Calculated properties

| compound | space group | case | theory | result |
|---|---|---|---|---|
| rhombohedral manganese hexafluorozirconate | R-3 | constrained to the MnVF₆ lattice | PBEsol+DMFT | largest lasting moment of a d shell in the paramagnet 4.897 μB; largest instantaneous moment of a d shell 4.907 μB |
| orthorhombic Cd1 Cu2 Se4 Si1 | Pmn2₁ | +2% uniaxial deformation along [010] | SevenNet-l3i5 (machine-learned potential) | energy relative to the unstrained cell 1.468 meV/atom; uniaxial stress, positive in tension 1.027 GPa |
| triclinic Ag3 S2 Sb1 Se1 Te1 | P1 | - | HSE06 hybrid DFT | calculated band gap 0.85 eV |
| orthorhombic Ag2 Cd1 Se2 Si1 Te2 | Fmm2 | - | r2SCAN meta-GGA | energy of formation -0.31 eV/atom |